Calculated properties

orthorhombic SnAl$_{3}$ (#65) by PBEsol -> density 4.322 g/cm³, mean distance to the nearest neighbour 2.971 Å, lattice constant a 5.943 Å, lattice constant b 8.364 Å, lattice constant c 3.087 Å, mean distance from the Sn site to its 12 nearest neighbours 3.005 Å